Computed values

Si4CGe3(100) (I-42m), d_slab = 13.1 Å / r²SCAN+SOC / calculated energy gap 0.20 eV
NaTlO2 (P63/mmc), Pb-on-Na substitution, substituted fraction x = 1/8 / DFT (LDA) / calculated largest energy gap near the Fermi level 0.242 eV / calculated highest occupied to lowest unoccupied eigenvalue gap 0.000 eV
BeOsSi(110) (I4mm), d_slab = 10.5 Å / PET-OMat-S+D3(BJ) (machine-learned potential) / E_surf 2.70 J/m^2
NiAs-type magnesium telluride, Ge-on-Te substitution, substituted fraction x = 1/24 / TM / total spin moment per cell 1.996 μB / highest spin moment of any atom 0.481 μB
SrCuZnGe2(100) (P4/nmm), d_slab = 6.4 Å / HSE03 / calculated energy gap 0.00 eV
CaScS2 (R-3m), neutral N interstitial defect, supercell of 28 atoms / r²SCAN+D3(BJ)-ATM / DOS within ~0.4 eV of E_F 0.326 states/eV per atom
MgCd2SeTe2 (C2), neutral Cd self-interstitial, 24-atom cell, chemical potentials of the pure elements / MS0 (remark: doubtful: it includes the strain energy of another functional's geometry) / ΔE_f 2.05 eV
BaZrO3 (BZO) (I4/mcm), Y-on-Ba substitution, substituted fraction x = 1/8 / DFT (r2SCAN) (remark: doubtful: the result may have an error that comes from the set-up or the analysis) / average distance from the impurity site to the 12 nearest atoms 2.882 Å
δ-Pd2Al3 (P-3m1), W substituting for Al (6-fold site), 1 in 18 / DFT (r2SCAN) / substitutional energy 4.47 eV
anti-CdI2-type tantalum hemicarbide, Pb-on-Ta substitution, substituted fraction x = 1/18 / DFT (r2SCAN) / DOS within ~0.4 eV of E_F 0.264 states/eV per atom
Sc2Nb3Ge3 (Amm2), Sb-on-Ge substitution (site 2 of 4), substituted fraction x = 1/12 / r²SCAN-L (remark: doubtful: it includes the strain energy of another functional's geometry) / substitutional energy 0.48 eV
CaCl2-type platinum(IV) oxide(110), d_slab = 6.4 Å / HSE12 / VBM depth below vacuum 7.88 eV
FeGaGe (Fddd), Sn-on-Ge substitution, 6.25% Sn doping / DFT-PBEsol / DOS within ~0.4 eV of E_F 0.510 states/eV per atom / spin polarization near E_F -22.73 % / total spin moment per cell 16.97 μB / highest spin moment of any atom 1.228 μB
In2AlNAs2(11-20) (P3m1), d_slab = 5.9 Å / DFT-PBEsol / VBM depth below vacuum 4.97 eV
Ta2Pt4Ni3 (C2/m) / EAM (force field) (remark: without LO-TO splitting) / highest-frequency Γ mode without LO–TO splitting 224 cm-1
CsKCl2F2 (I4mm), Rb substituting for Cs, 1 in 5 / DFT (r2SCAN) / calculated largest energy gap near the Fermi level 3.306 eV / calculated highest occupied to lowest unoccupied eigenvalue gap 3.306 eV
Na2CdSnS4 (I-4), Sr-on-Na substitution (site 2 of 2), substituted fraction x = 1/8 / DFT (LDA) (remark: doubtful) / total spin moment per cell 0.002 μB / highest spin moment of any atom 0.000 μB
SrLa2Ag (P4mm), Y-on-Sr substitution, substituted fraction x = 1/8 / hybrid DFT (HSE06) / substitutional energy 0.15 eV
Na2HOBr (P21/m), neutral H-site vacancy, supercell of 30 atoms / DFT-PBEsol / total spin moment per cell 1 μB / highest spin moment of any atom 0.847 μB
Pd2Pt6Si (Immm) / DFT (r2SCAN) / mean atomic volume 14.9 Å3/atom
KMnSb(100) (P4/nmm), d_slab = 9.1 Å / PBEsol+DMFT (remark: not the ground state) / calculated energy gap 0.00 eV
LaRhGeO(100) (P4/nmm), d_slab = 6.2 Å / WC / calculated energy gap 0.00 eV
Lu3Ru2Ge3 (Cmcm), (010) surface, 10.5 Å film / hybrid DFT (HSE06) / DOS within ~0.2 eV of E_F 0.345 states/eV per atom
Pd5Au(100) (C2/m), d_slab = 6.8 Å / AM05 / vacuum work function 5.22 eV
Zr4PtGa (P4/mcc) / PET-OMat-S (machine-learned potential) / lowest optical phonon frequency at Γ (imaginary shown as negative) 76.12 cm-1
YPtAu2 (I-4m2) / SOGGA / DOS within ~0.4 eV of E_F 0.333 states/eV per atom
indium vanadate-V, Ca-on-In substitution, substituted fraction x = 1/4 / DFT (r2SCAN) / lattice parameter a 4.775 Å / cell parameter along the b axis 5.597 Å / unit-cell parameter c 5.061 Å / average distance from the impurity site to the 6 nearest atoms 2.358 Å / change in average atomic volume 2.066 %
Y6CSe3S2(010) (C2/m), d_slab = 11.6 Å / DFT (LDA) / vacuum work function 2.82 eV
CaAg2S2(11-20) (P-3m1), d_slab = 4.1 Å / hybrid DFT (HSE06) / VBM depth below vacuum 5.27 eV
AuSn3Sb (P21/c) / DFT-PBEsol / Debye characteristic temperature from elastic data 145.4 K
TiSn3SAsSe6 (Cm), dopants far apart / DFT (LDA) (remark: doubtful: it includes the strain energy of another functional's geometry) / energy change ΔE on forming the pair from isolated defects -0.138 eV
In7P4As2Sb (Cm) / r²SCAN50 / calculated largest energy gap near the Fermi level 1.965 eV / calculated highest occupied to lowest unoccupied eigenvalue gap 1.965 eV